DFT results

BBr adsorbed on Mo(110)
functional: rev-vdW-DF2
shortest bond from adsorbate B to surface Mo: 2.10 Å
shortest bond from adsorbate Br to surface Mo: 2.83 Å
B-Br bond length within the adsorbate: 1.99 Å